Relaxed structures from a DFT study of a neutral Se atom on P's site in clean InP(001)-2×4 with mixed dimers

They can include metastable forms and reference structures, such as a clean host or a free molecule. Learned potentials proposed many of the starting structures, and made any amorphous part.

A slab (H24In82P81Se, net moment 1 μB), relaxed in r2SCAN+rVV10 with the first 56 atoms held:
188
Lattice="16.6476 0 0 0 16.6476 0 0 0 27.5" pbc="T T F"
H 0.994 0 6
H 3.168 0 6
H 7.33 0 6
H 9.317 0 6
H 11.492 0 6
H 15.654 0 6
H 3.168 4.162 6
H 5.155 4.162 6
H 7.33 4.162 6
H 11.492 4.162 6
H 13.479 4.162 6
H 15.654 4.162 6
H 0.994 8.324 6
H 3.168 8.324 6
H 7.33 8.324 6
H 9.317 8.324 6
H 11.492 8.324 6
H 15.654 8.324 6
H 3.168 12.486 6
H 5.155 12.486 6
H 7.33 12.486 6
H 11.492 12.486 6
H 13.479 12.486 6
H 15.654 12.486 6
P 2.081 0 6.929
P 6.243 0 6.929
P 10.405 0 6.929
P 14.567 0 6.929
P 2.081 4.162 6.929
P 6.243 4.162 6.929
P 10.405 4.162 6.929
P 14.567 4.162 6.929
P 2.081 8.324 6.929
P 6.243 8.324 6.929
P 10.405 8.324 6.929
P 14.567 8.324 6.929
P 2.081 12.486 6.929
P 6.243 12.486 6.929
P 10.405 12.486 6.929
P 14.567 12.486 6.929
In 2.081 2.081 8.4
In 6.243 2.081 8.4
In 10.405 2.081 8.4
In 14.567 2.081 8.4
In 2.081 6.243 8.4
In 6.243 6.243 8.4
In 10.405 6.243 8.4
In 14.567 6.243 8.4
In 2.081 10.405 8.4
In 6.243 10.405 8.4
In 10.405 10.405 8.4
In 14.567 10.405 8.4
In 2.081 14.567 8.4
In 6.243 14.567 8.4
In 10.405 14.567 8.4
In 14.567 14.567 8.4
P 4.175 2.043 9.875
P 12.514 2.044 9.875
P 0.021 2.105 9.871
P 8.344 2.111 9.87
P 0.02 6.217 9.868
P 8.344 6.215 9.868
P 4.176 6.28 9.877
P 12.512 6.28 9.878
P 0.021 10.429 9.871
P 4.174 10.369 9.875
P 8.344 10.435 9.87
P 12.514 10.37 9.876
P 0.02 14.538 9.867
P 8.344 14.538 9.868
P 4.176 14.603 9.877
P 12.512 14.602 9.877
In 8.366 -0.002 11.313
In 4.184 4.16 11.31
In 12.555 4.161 11.309
In 0.048 8.321 11.321
In 8.366 8.324 11.313
In 4.182 12.485 11.313
In 12.556 12.485 11.313
In 0.048 16.642 11.318
In 4.232 0 11.397
In 12.602 0 11.394
In 0.098 4.163 11.358
In 8.417 4.164 11.369
In 4.23 8.326 11.397
In 12.605 8.327 11.395
In 0.097 12.486 11.362
In 8.416 12.488 11.369
P 6.319 0.002 12.834
P 10.464 0.005 12.785
P 2.14 4.168 12.846
P 6.283 4.158 12.765
P 10.503 4.158 12.808
P 14.648 4.166 12.798
P 2.11 8.317 12.836
P 6.319 8.329 12.832
P 10.467 8.331 12.785
P 6.283 12.486 12.765
P 10.502 12.484 12.809
P 14.649 12.489 12.803
P 2.111 16.635 12.833
P 14.676 8.32 12.877
P 2.139 12.49 12.85
P 14.675 16.638 12.871
In 10.489 6.248 14.25
In 2.094 2.079 14.3
In 6.316 2.104 14.27
In 10.457 2.078 14.27
In 14.683 2.105 14.297
In 2.107 6.238 14.335
In 6.278 6.22 14.256
In 14.689 6.212 14.322
In 2.097 10.406 14.314
In 6.309 10.432 14.27
In 10.462 10.405 14.27
In 14.693 10.434 14.311
In 6.28 14.545 14.265
In 14.689 14.536 14.328
In 2.105 14.56 14.34
In 10.484 14.572 14.256
P 4.208 2.099 15.708
P 8.388 2.121 15.748
P 12.569 2.097 15.705
P 8.388 6.224 15.668
P 12.574 6.213 15.732
P 4.212 10.43 15.718
P 12.57 10.431 15.713
P 8.388 10.452 15.74
P 8.387 14.541 15.681
P 12.571 14.547 15.732
P 4.212 6.234 15.755
P 4.21 14.522 15.757
P 0.062 2.087 15.861
P 0.067 6.222 15.897
P 0.068 10.422 15.878
P 0.067 14.553 15.904
In 4.19 0.007 17.134
In 12.599 0.014 17.141
In 8.364 8.311 17.11
In 12.607 8.333 17.125
In 8.383 16.623 17.128
In 4.239 4.143 17.22
In 12.528 4.136 17.22
In 8.388 4.218 17.223
In 4.193 8.362 17.171
In 8.364 12.528 17.241
In 12.526 12.479 17.224
In 4.233 12.443 17.273
In 0.061 0.015 17.377
In 0.068 4.136 17.405
In 0.104 8.33 17.37
In 0.108 12.478 17.432
P 10.478 8.225 18.517
P 10.489 16.573 18.549
P 6.308 8.268 18.568
P 6.291 16.584 18.557
P 6.334 4.21 18.72
P 10.439 4.202 18.724
P 6.337 12.523 18.749
P 10.428 12.562 18.726
P 2.2 0.068 18.834
P 2.208 8.434 18.842
P 14.602 8.367 18.825
P 14.576 0.056 18.85
P 2.203 4.078 18.878
P 14.565 4.084 18.873
P 2.218 12.402 18.905
P 14.574 12.452 18.867
In 13.586 6.244 19.809
In 3.127 6.272 19.773
In 3.188 14.572 19.813
In 13.531 14.587 19.845
In 10.454 10.325 19.933
In 3.463 2.049 20.025
In 6.479 2.017 20.034
In 10.29 2.001 20.034
In 13.312 2.05 20.025
In 13.413 10.391 19.97
In 6.083 10.331 20.083
In 5.912 6.29 20.257
In 10.788 6.282 20.278
In 5.996 14.606 20.298
In 10.715 14.625 20.34
In 3.089 10.389 20.512
In 8.343 7.242 21.292
In 8.336 15.769 21.351
Se 8.399 9.922 21.576
P 8.384 1.661 21.703

A slab (H24In82P81Se, net moment 1 μB), relaxed in r2SCAN+rVV10 with the first 56 atoms held:
188
Lattice="16.6476 0 0 0 16.6476 0 0 0 27.5" pbc="T T F"
H 0.994 0 6
H 3.168 0 6
H 7.33 0 6
H 9.317 0 6
H 11.492 0 6
H 15.654 0 6
H 3.168 4.162 6
H 5.155 4.162 6
H 7.33 4.162 6
H 11.492 4.162 6
H 13.479 4.162 6
H 15.654 4.162 6
H 0.994 8.324 6
H 3.168 8.324 6
H 7.33 8.324 6
H 9.317 8.324 6
H 11.492 8.324 6
H 15.654 8.324 6
H 3.168 12.486 6
H 5.155 12.486 6
H 7.33 12.486 6
H 11.492 12.486 6
H 13.479 12.486 6
H 15.654 12.486 6
P 2.081 0 6.929
P 6.243 0 6.929
P 10.405 0 6.929
P 14.567 0 6.929
P 2.081 4.162 6.929
P 6.243 4.162 6.929
P 10.405 4.162 6.929
P 14.567 4.162 6.929
P 2.081 8.324 6.929
P 6.243 8.324 6.929
P 10.405 8.324 6.929
P 14.567 8.324 6.929
P 2.081 12.486 6.929
P 6.243 12.486 6.929
P 10.405 12.486 6.929
P 14.567 12.486 6.929
In 2.081 2.081 8.4
In 6.243 2.081 8.4
In 10.405 2.081 8.4
In 14.567 2.081 8.4
In 2.081 6.243 8.4
In 6.243 6.243 8.4
In 10.405 6.243 8.4
In 14.567 6.243 8.4
In 2.081 10.405 8.4
In 6.243 10.405 8.4
In 10.405 10.405 8.4
In 14.567 10.405 8.4
In 2.081 14.567 8.4
In 6.243 14.567 8.4
In 10.405 14.567 8.4
In 14.567 14.567 8.4
P 4.174 2.042 9.876
P 12.514 2.043 9.876
P 0.021 2.104 9.871
P 8.344 2.109 9.87
P 0.02 6.217 9.868
P 8.344 6.213 9.868
P 4.176 6.279 9.877
P 12.512 6.281 9.878
P 0.021 10.429 9.871
P 4.174 10.37 9.875
P 8.344 10.436 9.869
P 12.514 10.37 9.877
P 0.02 14.539 9.867
P 8.344 14.539 9.867
P 4.176 14.603 9.877
P 12.513 14.603 9.877
In 4.181 4.159 11.309
In 12.56 4.16 11.307
In 0.045 8.321 11.322
In 8.373 8.324 11.308
In 4.18 12.486 11.313
In 12.562 12.486 11.312
In 0.045 16.642 11.321
In 8.367 16.646 11.315
In 4.229 0 11.4
In 12.604 0 11.397
In 0.093 4.163 11.358
In 8.418 4.163 11.367
In 4.224 8.326 11.395
In 12.608 8.328 11.397
In 0.094 12.487 11.361
In 8.416 12.49 11.368
P 6.318 0.001 12.834
P 10.465 0.005 12.787
P 2.137 4.163 12.844
P 6.282 4.156 12.763
P 10.506 4.153 12.803
P 14.648 4.168 12.803
P 2.108 8.317 12.84
P 6.319 8.33 12.823
P 10.467 8.332 12.786
P 2.136 12.493 12.849
P 6.282 12.488 12.764
P 10.505 12.493 12.803
P 14.651 12.488 12.808
P 2.109 16.633 12.837
P 14.678 8.319 12.881
P 14.675 16.636 12.877
In 6.282 6.224 14.242
In 10.505 6.24 14.241
In 2.087 2.077 14.304
In 6.314 2.103 14.27
In 10.46 2.078 14.273
In 14.682 2.106 14.302
In 2.09 6.231 14.33
In 14.687 6.214 14.333
In 2.082 10.412 14.311
In 6.313 10.429 14.258
In 10.475 10.417 14.259
In 14.697 10.432 14.318
In 6.28 14.545 14.268
In 14.688 14.535 14.338
In 2.099 14.559 14.347
In 10.49 14.574 14.262
P 4.205 2.096 15.705
P 8.386 2.123 15.743
P 12.569 2.1 15.709
P 4.212 6.211 15.74
P 8.392 6.202 15.654
P 12.571 6.222 15.742
P 4.212 10.447 15.704
P 12.572 10.429 15.712
P 8.391 10.484 15.726
P 8.388 14.542 15.68
P 12.571 14.54 15.742
P 4.209 14.517 15.756
P 0.059 2.091 15.869
P 0.066 6.226 15.91
P 0.069 10.417 15.894
P 0.066 14.546 15.915
In 8.518 8.318 17.014
In 4.186 0.003 17.133
In 12.6 0.012 17.143
In 12.616 8.344 17.144
In 4.057 8.356 17.084
In 8.386 16.625 17.125
In 4.231 4.129 17.228
In 12.53 4.14 17.225
In 8.393 4.206 17.234
In 12.535 12.467 17.236
In 4.233 12.446 17.287
In 8.379 12.549 17.265
In 0.057 0.014 17.381
In 0.059 4.137 17.421
In 0.071 8.328 17.403
In 0.09 12.473 17.455
Se 6.314 8.29 18.502
P 6.29 16.585 18.548
P 10.487 16.576 18.547
P 10.501 8.268 18.56
P 6.33 4.211 18.718
P 10.439 4.202 18.727
P 6.336 12.515 18.75
P 10.444 12.543 18.738
P 2.199 0.059 18.835
P 14.575 0.057 18.853
P 2.205 4.079 18.887
P 14.555 4.098 18.886
P 2.215 8.413 18.862
P 14.578 8.388 18.862
P 2.222 12.395 18.916
P 14.562 12.423 18.889
In 3.192 6.254 19.788
In 13.543 6.258 19.824
In 3.199 14.568 19.821
In 13.541 14.574 19.835
In 3.46 2.039 20.021
In 6.476 2.01 20.034
In 10.293 2 20.038
In 13.311 2.054 20.023
In 10.249 10.353 20.044
In 13.304 10.393 20.052
In 10.726 6.274 20.302
In 6.216 10.427 20.285
In 6.012 14.61 20.291
In 10.727 14.621 20.327
In 5.998 6.211 20.388
In 3.171 10.383 20.482
In 8.378 7.463 21.314
In 8.355 15.764 21.348
P 8.382 1.658 21.701
P 8.35 9.969 21.694

A slab (H24In82P81Se, net moment 1 μB), relaxed in r2SCAN+rVV10 with the first 56 atoms held:
188
Lattice="16.6476 0 0 0 16.6476 0 0 0 27.5" pbc="T T F"
H 0.994 0 6
H 3.168 0 6
H 7.33 0 6
H 9.317 0 6
H 11.492 0 6
H 15.654 0 6
H 3.168 4.162 6
H 5.155 4.162 6
H 7.33 4.162 6
H 11.492 4.162 6
H 13.479 4.162 6
H 15.654 4.162 6
H 0.994 8.324 6
H 3.168 8.324 6
H 7.33 8.324 6
H 9.317 8.324 6
H 11.492 8.324 6
H 15.654 8.324 6
H 3.168 12.486 6
H 5.155 12.486 6
H 7.33 12.486 6
H 11.492 12.486 6
H 13.479 12.486 6
H 15.654 12.486 6
P 2.081 0 6.929
P 6.243 0 6.929
P 10.405 0 6.929
P 14.567 0 6.929
P 2.081 4.162 6.929
P 6.243 4.162 6.929
P 10.405 4.162 6.929
P 14.567 4.162 6.929
P 2.081 8.324 6.929
P 6.243 8.324 6.929
P 10.405 8.324 6.929
P 14.567 8.324 6.929
P 2.081 12.486 6.929
P 6.243 12.486 6.929
P 10.405 12.486 6.929
P 14.567 12.486 6.929
In 2.081 2.081 8.4
In 6.243 2.081 8.4
In 10.405 2.081 8.4
In 14.567 2.081 8.4
In 2.081 6.243 8.4
In 6.243 6.243 8.4
In 10.405 6.243 8.4
In 14.567 6.243 8.4
In 2.081 10.405 8.4
In 6.243 10.405 8.4
In 10.405 10.405 8.4
In 14.567 10.405 8.4
In 2.081 14.567 8.4
In 6.243 14.567 8.4
In 10.405 14.567 8.4
In 14.567 14.567 8.4
P 4.174 2.043 9.875
P 12.514 2.045 9.877
P 0.021 2.105 9.871
P 8.344 2.11 9.869
P 0.02 6.214 9.868
P 8.344 6.215 9.867
P 4.176 6.279 9.877
P 12.512 6.277 9.879
P 0.021 10.429 9.871
P 4.174 10.37 9.875
P 8.344 10.436 9.87
P 12.514 10.371 9.876
P 0.02 14.54 9.866
P 8.344 14.537 9.867
P 4.176 14.603 9.877
P 12.513 14.603 9.878
In 4.177 4.159 11.31
In 12.559 4.159 11.315
In 0.042 8.319 11.318
In 8.368 8.324 11.311
In 4.182 12.486 11.314
In 12.556 12.486 11.314
In 0.045 16.643 11.32
In 8.368 16.645 11.311
In 4.228 0 11.398
In 12.609 0.001 11.396
In 0.096 4.162 11.362
In 8.423 4.164 11.365
In 4.23 8.326 11.394
In 12.606 8.326 11.392
In 0.094 12.488 11.36
In 8.418 12.489 11.371
P 6.319 0 12.828
P 10.468 0 12.781
P 6.284 4.16 12.756
P 10.503 4.158 12.812
P 14.651 4.163 12.808
P 2.108 8.317 12.831
P 6.318 8.332 12.829
P 10.467 8.334 12.783
P 2.137 12.495 12.848
P 6.283 12.487 12.765
P 10.503 12.484 12.811
P 14.649 12.494 12.804
P 2.108 16.634 12.835
P 2.138 4.163 12.853
P 14.674 8.314 12.877
P 14.678 16.641 12.88
In 6.281 6.219 14.243
In 10.501 6.254 14.247
In 2.083 2.072 14.31
In 6.316 2.106 14.255
In 10.471 2.07 14.264
In 14.698 2.105 14.316
In 2.092 6.242 14.331
In 14.684 6.21 14.333
In 2.087 10.408 14.302
In 6.315 10.434 14.269
In 10.46 10.405 14.273
In 14.682 10.433 14.301
In 6.282 14.544 14.265
In 14.69 14.538 14.338
In 2.098 14.562 14.346
In 10.491 14.571 14.26
P 4.216 2.076 15.7
P 8.388 2.092 15.731
P 12.574 2.098 15.709
P 4.212 6.226 15.741
P 8.387 6.243 15.661
P 12.57 6.213 15.745
P 4.205 10.436 15.702
P 8.386 10.447 15.745
P 12.569 10.429 15.71
P 12.572 14.546 15.74
P 8.389 14.551 15.676
P 4.21 14.559 15.751
P 0.069 2.086 15.892
P 0.066 6.225 15.909
P 0.06 10.419 15.867
P 0.067 14.553 15.916
In 12.613 0.016 17.148
In 8.496 4.201 17.142
In 8.386 8.312 17.134
In 12.602 8.34 17.136
In 4.188 8.356 17.136
In 4.192 0.025 17.191
In 4.113 4.117 17.174
In 12.54 4.131 17.233
In 4.234 12.476 17.225
In 8.39 12.541 17.229
In 12.527 12.471 17.229
In 8.38 16.616 17.157
In 0.088 0.004 17.417
In 0.075 4.147 17.439
In 0.054 8.341 17.372
In 0.066 12.465 17.426
P 10.49 8.261 18.543
P 10.498 16.575 18.548
P 6.287 8.265 18.555
P 6.3 16.583 18.577
Se 6.345 4.194 18.715
P 10.442 4.187 18.743
P 6.333 12.538 18.72
P 10.437 12.538 18.73
P 2.197 8.412 18.831
P 2.221 0.094 18.863
P 14.58 0.058 18.859
P 2.222 4.061 18.906
P 14.563 4.086 18.892
P 14.576 8.384 18.852
P 2.211 12.425 18.888
P 14.558 12.429 18.884
In 13.556 6.247 19.814
In 3.169 6.255 19.758
In 3.206 14.597 19.821
In 13.533 14.584 19.839
In 10.31 10.339 20.037
In 3.466 10.404 20.032
In 6.492 10.35 20.029
In 13.318 10.392 20.016
In 10.241 1.98 20.051
In 13.299 2.044 20.055
In 6.219 1.876 20.282
In 10.746 6.286 20.284
In 6.017 14.599 20.314
In 10.715 14.613 20.32
In 5.941 6.408 20.409
In 3.179 2.042 20.493
In 8.411 7.445 21.335
In 8.359 15.766 21.371
P 8.366 1.649 21.733
P 8.394 9.978 21.698

A slab (H24In82P81Se, net moment 1 μB), relaxed in r2SCAN+rVV10 with the first 56 atoms held:
188
Lattice="16.6476 0 0 0 16.6476 0 0 0 27.5" pbc="T T F"
H 0.994 0 6
H 3.168 0 6
H 7.33 0 6
H 9.317 0 6
H 11.492 0 6
H 15.654 0 6
H 3.168 4.162 6
H 5.155 4.162 6
H 7.33 4.162 6
H 11.492 4.162 6
H 13.479 4.162 6
H 15.654 4.162 6
H 0.994 8.324 6
H 3.168 8.324 6
H 7.33 8.324 6
H 9.317 8.324 6
H 11.492 8.324 6
H 15.654 8.324 6
H 3.168 12.486 6
H 5.155 12.486 6
H 7.33 12.486 6
H 11.492 12.486 6
H 13.479 12.486 6
H 15.654 12.486 6
P 2.081 0 6.929
P 6.243 0 6.929
P 10.405 0 6.929
P 14.567 0 6.929
P 2.081 4.162 6.929
P 6.243 4.162 6.929
P 10.405 4.162 6.929
P 14.567 4.162 6.929
P 2.081 8.324 6.929
P 6.243 8.324 6.929
P 10.405 8.324 6.929
P 14.567 8.324 6.929
P 2.081 12.486 6.929
P 6.243 12.486 6.929
P 10.405 12.486 6.929
P 14.567 12.486 6.929
In 2.081 2.081 8.4
In 6.243 2.081 8.4
In 10.405 2.081 8.4
In 14.567 2.081 8.4
In 2.081 6.243 8.4
In 6.243 6.243 8.4
In 10.405 6.243 8.4
In 14.567 6.243 8.4
In 2.081 10.405 8.4
In 6.243 10.405 8.4
In 10.405 10.405 8.4
In 14.567 10.405 8.4
In 2.081 14.567 8.4
In 6.243 14.567 8.4
In 10.405 14.567 8.4
In 14.567 14.567 8.4
P 4.175 2.044 9.875
P 12.513 2.045 9.876
P 0.021 2.104 9.87
P 8.344 2.11 9.869
P 0.02 6.214 9.867
P 8.344 6.214 9.868
P 4.177 6.278 9.877
P 12.512 6.278 9.878
P 0.02 10.43 9.87
P 4.175 10.369 9.875
P 8.344 10.435 9.869
P 12.514 10.367 9.877
P 0.021 14.543 9.868
P 8.344 14.54 9.868
P 4.177 14.606 9.877
P 12.511 14.604 9.878
In 0.05 -0.001 11.323
In 8.366 0.001 11.316
In 4.184 4.16 11.313
In 12.552 4.16 11.313
In 0.041 8.32 11.315
In 8.37 8.323 11.312
In 4.184 12.487 11.308
In 12.549 12.485 11.31
In 4.233 0.003 11.4
In 12.603 0.003 11.397
In 0.099 4.16 11.36
In 8.42 4.162 11.368
In 4.235 8.324 11.393
In 12.602 8.323 11.398
In 0.094 12.488 11.358
In 8.42 12.489 11.367
P 2.114 -0.001 12.839
P 6.32 0.011 12.838
P 10.464 0.006 12.788
P 2.14 4.162 12.849
P 6.287 4.152 12.762
P 10.501 4.158 12.813
P 14.649 4.159 12.797
P 2.109 8.312 12.825
P 6.321 8.329 12.832
P 10.464 8.328 12.79
P 2.139 12.494 12.844
P 6.285 12.488 12.761
P 10.5 12.48 12.814
P 14.644 12.495 12.795
P 14.676 8.311 12.877
P 14.677 16.644 12.874
In 6.295 6.213 14.247
In 2.111 2.084 14.327
In 6.311 2.109 14.288
In 10.457 2.079 14.277
In 14.692 2.107 14.311
In 2.094 6.239 14.326
In 10.488 6.246 14.262
In 14.685 6.199 14.325
In 2.099 10.401 14.29
In 6.324 10.436 14.263
In 10.457 10.399 14.278
In 14.67 10.436 14.29
In 6.285 14.548 14.257
In 14.681 14.54 14.325
In 2.096 14.565 14.331
In 10.487 14.572 14.257
P 4.218 2.141 15.74
P 12.572 2.099 15.707
P 4.212 6.206 15.726
P 8.386 6.218 15.685
P 12.575 6.21 15.735
P 4.211 10.434 15.703
P 12.567 10.42 15.715
P 4.208 14.547 15.742
P 8.386 14.548 15.68
P 12.569 14.546 15.735
P 8.389 2.125 15.754
P 0.063 10.44 15.846
P 8.383 10.439 15.756
P 0.071 2.096 15.876
P 0.068 6.186 15.903
P 0.062 14.555 15.898
In 4.196 0.031 17.135
In 12.6 0.017 17.142
In 4.292 8.324 17.085
In 8.387 8.292 17.141
In 12.589 8.324 17.139
In 8.382 16.63 17.135
In 12.536 4.135 17.23
In 4.225 12.468 17.227
In 8.393 12.538 17.231
In 12.52 12.472 17.22
In 4.231 4.189 17.296
In 8.386 4.212 17.253
In 16.609 8.335 17.276
In 0.057 0.015 17.379
In 0.062 12.48 17.417
In 0.108 4.114 17.476
P 10.489 16.577 18.548
P 6.294 8.238 18.607
P 10.492 8.233 18.556
P 6.29 16.577 18.561
P 10.45 4.211 18.734
P 6.325 12.544 18.733
P 10.439 12.526 18.732
P 2.2 0.066 18.83
P 6.343 4.232 18.755
Se 2.213 8.354 18.789
P 14.581 8.363 18.847
P 14.575 0.058 18.852
P 14.567 4.084 18.881
P 2.239 4.154 18.925
P 2.201 12.437 18.881
P 14.559 12.436 18.872
In 13.55 6.227 19.849
In 3.217 14.597 19.814
In 13.533 14.586 19.834
In 6.429 2.016 20.05
In 10.28 2.008 20.033
In 3.425 2.084 19.994
In 13.309 2.058 20.033
In 6.656 10.349 19.982
In 10.372 10.315 20.042
In 13.347 10.387 19.981
In 3.518 10.488 20.12
In 10.73 6.273 20.345
In 6.022 14.62 20.33
In 10.717 14.607 20.308
In 5.941 6.272 20.372
In 2.966 6.174 20.516
In 8.348 7.415 21.343
In 8.376 15.779 21.355
P 8.369 1.662 21.698
P 8.465 9.967 21.709

A slab (H24In82P81Se, net moment 1 μB), relaxed in r2SCAN+rVV10 with the first 56 atoms held:
188
Lattice="16.6476 0 0 0 16.6476 0 0 0 27.5" pbc="T T F"
H 0.994 0 6
H 3.168 0 6
H 7.33 0 6
H 9.317 0 6
H 11.492 0 6
H 15.654 0 6
H 3.168 4.162 6
H 5.155 4.162 6
H 7.33 4.162 6
H 11.492 4.162 6
H 13.479 4.162 6
H 15.654 4.162 6
H 0.994 8.324 6
H 3.168 8.324 6
H 7.33 8.324 6
H 9.317 8.324 6
H 11.492 8.324 6
H 15.654 8.324 6
H 3.168 12.486 6
H 5.155 12.486 6
H 7.33 12.486 6
H 11.492 12.486 6
H 13.479 12.486 6
H 15.654 12.486 6
P 2.081 0 6.929
P 6.243 0 6.929
P 10.405 0 6.929
P 14.567 0 6.929
P 2.081 4.162 6.929
P 6.243 4.162 6.929
P 10.405 4.162 6.929
P 14.567 4.162 6.929
P 2.081 8.324 6.929
P 6.243 8.324 6.929
P 10.405 8.324 6.929
P 14.567 8.324 6.929
P 2.081 12.486 6.929
P 6.243 12.486 6.929
P 10.405 12.486 6.929
P 14.567 12.486 6.929
In 2.081 2.081 8.4
In 6.243 2.081 8.4
In 10.405 2.081 8.4
In 14.567 2.081 8.4
In 2.081 6.243 8.4
In 6.243 6.243 8.4
In 10.405 6.243 8.4
In 14.567 6.243 8.4
In 2.081 10.405 8.4
In 6.243 10.405 8.4
In 10.405 10.405 8.4
In 14.567 10.405 8.4
In 2.081 14.567 8.4
In 6.243 14.567 8.4
In 10.405 14.567 8.4
In 14.567 14.567 8.4
P 4.175 2.041 9.875
P 12.513 2.043 9.875
P 0.021 2.102 9.871
P 8.344 2.11 9.87
P 0.02 6.215 9.867
P 8.344 6.215 9.868
P 4.177 6.279 9.877
P 12.512 6.282 9.878
P 0.021 10.431 9.87
P 4.175 10.37 9.875
P 8.344 10.436 9.869
P 12.514 10.371 9.876
P 0.021 14.539 9.867
P 8.344 14.539 9.867
P 4.177 14.603 9.877
P 12.512 14.603 9.878
In 4.185 4.158 11.308
In 12.548 4.16 11.307
In 0.041 8.321 11.316
In 8.368 8.325 11.313
In 4.184 12.485 11.314
In 12.554 12.486 11.314
In 0.048 16.641 11.323
In 8.368 16.646 11.315
In 4.233 -0.001 11.4
In 12.604 0.001 11.397
In 0.095 4.16 11.357
In 8.42 4.164 11.367
In 4.236 8.327 11.394
In 12.601 8.329 11.397
In 0.097 12.488 11.361
In 8.42 12.49 11.369
P 6.321 0 12.836
P 10.466 0.008 12.787
P 2.14 4.161 12.843
P 6.285 4.154 12.761
P 10.501 4.163 12.812
P 14.643 4.159 12.793
P 2.109 8.318 12.825
P 6.32 8.332 12.835
P 10.464 8.334 12.789
P 2.139 12.491 12.849
P 6.286 12.489 12.763
P 10.502 12.485 12.812
P 14.649 12.495 12.8
P 2.113 16.63 12.837
P 14.675 8.32 12.877
P 14.677 16.636 12.877
In 6.295 6.215 14.248
In 2.094 2.076 14.303
In 6.319 2.103 14.271
In 10.458 2.081 14.272
In 14.681 2.104 14.303
In 2.101 6.24 14.314
In 14.666 6.204 14.312
In 10.485 6.253 14.259
In 2.093 10.402 14.302
In 6.324 10.44 14.27
In 10.457 10.407 14.278
In 14.684 10.441 14.305
In 6.285 14.543 14.271
In 14.691 14.535 14.338
In 2.109 14.557 14.349
In 10.489 14.574 14.259
P 4.209 2.091 15.708
P 8.388 2.126 15.749
P 12.567 2.102 15.71
P 4.209 6.207 15.732
P 8.385 6.237 15.683
P 12.567 6.225 15.742
P 4.209 10.445 15.704
P 12.57 10.431 15.711
P 8.392 14.544 15.682
P 12.573 14.544 15.737
P 8.387 10.455 15.755
P 4.216 14.507 15.763
P 0.063 2.087 15.865
P 0.06 6.193 15.874
P 0.069 10.447 15.873
P 0.072 14.543 15.912
In 12.6 0.013 17.141
In 4.313 8.348 17.081
In 8.377 8.319 17.144
In 12.588 8.348 17.145
In 4.193 16.643 17.134
In 8.387 16.626 17.128
In 4.233 4.13 17.221
In 12.521 4.143 17.224
In 8.39 4.221 17.227
In 12.537 12.471 17.231
In 16.592 8.32 17.273
In 4.242 12.433 17.298
In 8.382 12.539 17.256
In 0.06 0.01 17.378
In 0.058 4.127 17.422
In 0.108 12.485 17.473
P 10.49 16.58 18.548
P 6.301 8.296 18.603
P 10.484 8.271 18.559
P 6.293 16.585 18.555
P 6.328 4.212 18.723
P 10.435 4.213 18.733
P 10.45 12.541 18.735
P 2.202 0.051 18.832
P 14.577 0.056 18.85
Se 2.207 8.373 18.794
P 6.346 12.518 18.758
P 2.207 4.073 18.882
P 14.558 4.09 18.878
P 14.576 8.39 18.854
P 2.235 12.373 18.93
P 14.569 12.433 18.881
In 13.559 6.249 19.815
In 3.202 14.56 19.813
In 13.54 14.578 19.838
In 3.317 6.148 19.898
In 3.46 2.027 20.02
In 6.481 2.013 20.039
In 10.293 2.006 20.036
In 13.311 2.049 20.02
In 13.323 10.412 20.05
In 10.28 10.35 20.051
In 6.345 10.356 20.177
In 6.166 6.295 20.307
In 10.753 6.291 20.299
In 6.013 14.607 20.301
In 10.723 14.617 20.322
In 3.254 10.466 20.653
In 8.468 7.509 21.399
In 8.357 15.765 21.35
P 8.387 1.658 21.704
P 8.403 10.019 21.731
